binary-encounter-Bethe (BEB) theory on Hartree-Fock orbitals with an ωB97M-V threshold predicts that gaseous IrCp(CNMe) (name: (cyclopentadienyl)(methyl isocyanide)iridium) (remark: not checked against measurements; Hartree-Fock's electronic state may differ from DFT's; a ground state's spin is unsure) has an electron-impact total ionization cross section (TICS) at 50 eV of 22.8 Å², an electron-impact total ionization cross section (TICS) at 70 eV of 23.9 Å², an electron-impact total ionization cross section (TICS) at 100 eV of 23.2 Å², an electron-impact total ionization cross section (TICS) at 200 eV of 18.5 Å², an electron-impact total ionization cross section (TICS) at 500 eV of 10.9 Å² and an electron-impact total ionization cross section (TICS) at 1000 eV of 6.61 Å².
binary-encounter-Bethe (BEB) theory on Hartree-Fock orbitals with an ωB97M-V threshold predicts that gaseous InH(NEtMe) (name: (ethylmethylamido)hydridoindium) (remark: not checked against measurements) has an electron-impact total ionization cross section (TICS) at 50 eV of 14.2 Å², an electron-impact total ionization cross section (TICS) at 70 eV of 15.0 Å², an electron-impact total ionization cross section (TICS) at 100 eV of 14.6 Å², an electron-impact total ionization cross section (TICS) at 200 eV of 11.8 Å², an electron-impact total ionization cross section (TICS) at 500 eV of 7.03 Å² and an electron-impact total ionization cross section (TICS) at 1000 eV of 4.31 Å².
binary-encounter-Bethe (BEB) theory on Hartree-Fock orbitals with an ωB97M-V threshold gives gaseous Ru(PhEt)(dmbd) (name: (2,3-dimethylbutadiene)(ethylbenzene)ruthenium) (remark: not checked against measurements; Hartree-Fock's electronic state may differ from DFT's) an electron-impact total ionization cross section (TICS) at 50 eV of 36.6 Å², an electron-impact total ionization cross section (TICS) at 70 eV of 38.7 Å², an electron-impact total ionization cross section (TICS) at 100 eV of 37.7 Å², an electron-impact total ionization cross section (TICS) at 200 eV of 30.0 Å², an electron-impact total ionization cross section (TICS) at 500 eV of 17.6 Å² and an electron-impact total ionization cross section (TICS) at 1000 eV of 10.7 Å².
binary-encounter-Bethe (BEB) theory on Hartree-Fock orbitals with an ωB97M-V threshold predicts that gaseous SnCl (name: tin monochloride) (remark: not checked against measurements) has an electron-impact total ionization cross section (TICS) at 50 eV of 8.01 Å², an electron-impact total ionization cross section (TICS) at 70 eV of 7.85 Å², an electron-impact total ionization cross section (TICS) at 100 eV of 7.15 Å², an electron-impact total ionization cross section (TICS) at 200 eV of 5.18 Å², an electron-impact total ionization cross section (TICS) at 500 eV of 2.83 Å² and an electron-impact total ionization cross section (TICS) at 1000 eV of 1.67 Å².